Calculations on Rh(111) on a TaN(10−11) (ε-TaN type) substrate with r2SCAN+rVV10 (remark: this method failed its lab check) yield an interface separation energy of 4.03 J m⁻², a work of adhesion (limited to the metal's work of cohesion) of 4.03 J m⁻² and an equilibrium contact angle of 59 degrees.

With r2SCAN with HSE06 band edges, we obtain for a CaSi/CdS(0001) Schottky junction (remark: this method failed a lab check: a barrier's change between two contacts on one III–V crystal; this method failed a lab check: a barrier's change between two nitrides or other such compounds on Si or Ge) an electron injection barrier of -0.20 eV and a hole injection barrier of 2.37 eV.

Calculations on a NbPt2/GaAs(100) Schottky junction with r2SCAN with HSE06 band edges (remark: this method failed its lab check) yield an electron injection barrier of 0.60 eV and a hole injection barrier of 0.63 eV.

With HSE06 with spin–orbit coupling, we obtain for the Cd0.4375Mg0.5625S0.875Te0.125/Cd0.25Mg0.75S0.6875Te0.3125 heterojunction (substrate: InP(001)) a conduction-band offset (Cd0.25Mg0.75S0.6875Te0.3125 minus Cd0.4375Mg0.5625S0.875Te0.125) of 0.348 eV, a valence-band offset (Cd0.4375Mg0.5625S0.875Te0.125 minus Cd0.25Mg0.75S0.6875Te0.3125) of -0.501 eV, a theoretical band gap of Cd0.4375Mg0.5625S0.875Te0.125 of 2.539 eV and a theoretical band gap of Cd0.25Mg0.75S0.6875Te0.3125 of 2.387 eV.

With a dielectric-dependent hybrid with spin–orbit coupling, we obtain for the KSb0.25Nb0.75O3/BaTiO3 heterojunction (substrate: SrTiO3(001)) a valence-band offset (KSb0.25Nb0.75O3 minus BaTiO3) of -0.685 eV, a theoretical band gap of KSb0.25Nb0.75O3 of 3.339 eV and a theoretical band gap of BaTiO3 of 3.203 eV.

With r2SCAN+rVV10, we obtain for AlSb(110) (F-43m) grown on CaMg2Sb2(10-11) (P-3m1) a work of separation per unit area of 0.39 J m⁻², a minimum distance across the interface d_min of 2.78 Å and an interface dipole of 1.04 eV.

Calculations on CuBr(110) (F-43m) deposited on GaAs(110) (F-43m) with HSE06 (remark: not checked against measurements) yield a valence-band offset (CuBr minus GaAs) of -0.44 eV and a conduction-band offset (CuBr minus GaAs) of 0.41 eV. As measured, the interface of GaAs with CuBr has a valence band offset of 0.85 eV (in size, photoemission) and a conduction band offset of 0.74 eV (CuBr's edge is the higher, photoemission).

Calculations on crystalline Nb3WC4 on a-HfO2, with 4.5 interfacial O atoms per nm² with r2SCAN (remark: a learned potential made the glass; this method failed its lab check) yield a Φm,eff of 4.011 eV.

With r2SCAN+rVV10, we obtain for PtSi(101) (Pnma) grown on LaAlO3(110) (Pm-3m) (remark: this method failed a lab check: work of separation) a work of separation per unit area of 1.32 J m⁻².

Calculations on RuO2(110) (P4_2/mnm) grown on Na2S5(110) (Pnma) with r2SCAN+rVV10 yield a minimum distance across the interface d_min of 2.20 Å and an interface dipole of 1.27 eV.

With r2SCAN+rVV10, we obtain for Pm-3m NbRh3(100) on F-43m TiCoSb(100) a minimum distance across the interface d_min of 2.42 Å and an interface dipole of 0.73 eV.

Calculations on the a-Hf0.7Ti0.3O2/Si3Ge interface with r2SCAN with hybrid band edges (remark: a learned potential made the glass; this method failed its lab check) yield a conduction-band offset (Hf0.7Ti0.3O2 minus Si3Ge) of 0.998 eV and a valence-band offset (Si3Ge minus Hf0.7Ti0.3O2) of 3.378 eV.

Calculations on P3121 GeO2(10-10) on Fm-3m Al(111) with r2SCAN+rVV10 (remark: an idealized interface; this method failed its lab check) yield an inverse interface capacitance (electronic and ionic response) of -0.2 m²/F and a relaxed-ion equivalent oxide thickness change ΔEOT of -0.1 Å.

With r2SCAN, we obtain for Ta3Ni on amorphous Al2O3 (remark: a learned potential made the glass) an electrode work function (WF) after interface cleavage of 4.107 eV and an unrelaxed work of separation of 2.808 J m⁻².

Calculations on Au(001) on a fluorite-structured ThO2(111) substrate with r2SCAN+rVV10 yield an interface spacing of 2.37 Å.

Calculations on P42/mnm MoO2(100) on R-3 CaSnO3(0001) with r2SCAN+rVV10 (remark: this method failed a lab check: work of separation) yield a work of separation per unit area of 0.58 J m⁻².

Calculations on Ag(111) on a lithium metasilicate-structured Li2SiO3(100) substrate with r2SCAN+rVV10 with HSE06 band edges yield an electron injection barrier of 3.66 eV.

With r2SCAN with HSE06 band edges, we obtain for an YZn/3C-SiC(110) Schottky junction (remark: this method failed its lab check) an electron injection barrier of 0.46 eV and a hole injection barrier of 1.76 eV.

With r2SCAN+rVV10, we obtain for Al(110) (Fm-3m) grown on InP(110) (F-43m) (remark: this method failed a lab check: work of separation) a work of separation per unit area of 1.03 J m⁻².

Calculations on the In0.125Al0.25Ga0.625P/AlAs heterojunction (substrate: GaAs(110)) with HSE06 with spin–orbit coupling yield a conduction-band offset (AlAs minus In0.125Al0.25Ga0.625P) of -0.102 eV, a valence-band offset (In0.125Al0.25Ga0.625P minus AlAs) of 0.056 eV, a theoretical band gap of In0.125Al0.25Ga0.625P of 2.015 eV and a theoretical band gap of AlAs of 1.969 eV.

With a dielectric-dependent hybrid with spin–orbit coupling, we obtain for the SrSn0.25Zr0.75O3/PbHfO3 heterojunction (substrate: SrSn0.25Zr0.75O3(001)) (remark: this method failed a lab check: barrier for electrons) a conduction-band offset (PbHfO3 minus SrSn0.25Zr0.75O3) of -1.302 eV.

With r2SCAN+rVV10 with HSE06 band edges, we obtain for YH2(110) (Fm-3m)/CdS(110) (F-43m) (remark: this method failed a lab check: a barrier's change between two metals on one substrate) an electron injection barrier of 0.01 eV and a hole injection barrier of 2.10 eV.

Calculations on CuAu(101) on a C(111) (diamond type) substrate with r2SCAN+rVV10 yield an interface spacing of 2.21 Å.

Calculations on the β-Al0.5In0.25Ga1.25O3/β-Ga1.25Al0.75O3 heterojunction (substrate: β-Ga1.25Al0.75O3(010)) with a dielectric-dependent hybrid with spin–orbit coupling (remark: this method failed a lab check: barrier for holes) yield a valence-band offset (β-Al0.5In0.25Ga1.25O3 minus β-Ga1.25Al0.75O3) of 0.111 eV.

Calculations on Pm-3m SrZrO3(100) on Cmcm Sr3Sn2O7(100) with r2SCAN+rVV10 yield a work of separation per unit area of 2.83 J m⁻², a minimum distance across the interface d_min of 2.09 Å and an interface dipole of 1.05 eV.

Calculations on ZrO2(001) (P4_2/nmc) grown on Rb2Se3(010) (Cmc2_1) with r2SCAN+rVV10 yield a work of separation per unit area of 0.49 J m⁻², a minimum distance across the interface d_min of 2.79 Å and an interface dipole of 2.54 eV.

With r2SCAN+rVV10, we obtain for AlP(110) (F-43m) grown on CuGaS2(110) (I-42d) a work of separation per unit interface area of 1.89 J m⁻², a closest atomic contact across the interface of 2.23 Å and an interface dipole of -0.06 eV.

Calculations on Sr2PdO3(101) (Immm) deposited on WSe2(0001) (P6_3/mmc) with r2SCAN+rVV10 with HSE06 band edges yield a valence-band offset (Sr2PdO3 minus WSe2) of 0.14 eV and a conduction-band offset (Sr2PdO3 minus WSe2) of 0.76 eV.

Calculations on crystalline Re on a-HfO2, with 4.5 interfacial O atoms per nm² with r2SCAN (remark: a learned potential made the glass; this method failed its lab check) yield a Φm,eff of 4.494 eV.

Calculations on Cd0.1875Mg0.8125Se/ZnS0.125Se0.3125Te0.5625 on InP(001) with HSE06 with spin–orbit coupling yield a conduction-band offset (ZnS0.125Se0.3125Te0.5625 minus Cd0.1875Mg0.8125Se) of 0.193 eV, a valence-band offset (Cd0.1875Mg0.8125Se minus ZnS0.125Se0.3125Te0.5625) of -1.297 eV, a theoretical band gap of Cd0.1875Mg0.8125Se of 3.011 eV and a theoretical band gap of ZnS0.125Se0.3125Te0.5625 of 1.908 eV.

Calculations on Sr5Si3 on Si(001), with segregated F with r2SCAN yield a specific interface energy γi of -1.17 J m⁻².

With r2SCAN+rVV10 with HSE06 band edges, we obtain for InSb(110) (F-43m) deposited on BaTiO3(010) (Amm2) a valence-band offset (InSb minus BaTiO3) of 3.06 eV and a conduction-band offset (InSb minus BaTiO3) of -0.37 eV.